Calculated properties

Task: estimate the GGA-PBEsol result for NaAg2VS3Se [Cm] (remark: without LO-TO splitting).
Answer: ω_max(Γ) 430 cm^-1

Task: estimate the r²SCAN+D3(BJ) result for C4F12O5Sb2 [C2/c] (at 2 GPa) (remark: without LO-TO splitting).
Answer: ω_max(Γ) 1664 cm^-1

Task: estimate the PET-OMat-S (machine-learned potential) result for InB3Al4N8 [R3m] (remark: without LO-TO splitting).
Answer: ω_max(Γ) 1151 cm^-1

Q: What does GGA-PBEsol give for TiRhP [Pnma] (remark: without LO-TO splitting)?
A: The ω_max(Γ) is 442 cm^-1.